[ωB97X-D3(BJ)] gaseous Ca(OH), name: hydroxocalcium: net Hirshfeld charge on the Ca atom = 0.42 e, Hirshfeld charge of the hydroxo ligand = -0.42 e, Hirshfeld spin population on the Ca atom = 0.99, Hirshfeld spin on the coordinated OH group = 0.01
[LAK on r²SCAN geometries] amorphous In-Ga-Zn oxide (In:Ga:Zn = 4:2:3), O atom (bonded to 1 In, 2 Ga and 1 Zn; 3.39 Å from the defect) at an O vacancy holding one H (charge -1; as H on metal; the missing O was bonded to 2 In and 1 Ga; nearest metals In at 1.9 Å, In at 2.1 Å, Ga at 2.9 Å, In at 3.1 Å and Ga at 3.2 Å) (remark: such values missed their lab check; a learned potential made the glass; it may ionize in a larger cell; metals trap two of the electrons, and in HSE06 such forms are almost never as stable as charge +1; includes a lasting rearrangement of the glass): NQCC C_Q for ¹⁷O = 1.80 MHz
[transition-state theory on rev-vdW-DF2//r²SCAN+rVV10] bare Ru(0001) slab, reaction Hf(NMe2)4 → C8H23HfN4* + H* (by C-H scission; Hf(NMe2)4 = tetrakis(dimethylamido)hafnium) at a full inhibitor layer of acetic acid (bound by AcOH → C2H3O2* + ½ H2; 7.6 per nm²), 1.57 nm² surface unit cell, gas-phase pressure of 10 Pa (remark: not checked against measurements; a higher saddle may lie on the way; a product has no bond to the surface, and might desorb; the inhibitors move aside, over an unknown barrier; with estimated vibrations): log10 of the backward rate constant (s⁻¹) at 250 °C = 0.0
[rev-vdW-DF2//r²SCAN+rVV10] hydroxylated (0001) surface of α-Al2O3 with a bridging OH density of 15.3 nm⁻², reaction O-H* + Al(OiPr)3 → O-Al(OiPr)2* + iPrOH (first ligand exchange), 1.37 nm² supercell (remark: r2SCAN+rVV10 missed its lab check on barriers): activation barrier from the adsorbed state = 0.29 eV, apparent barrier referenced to separated reactants = -2.47 eV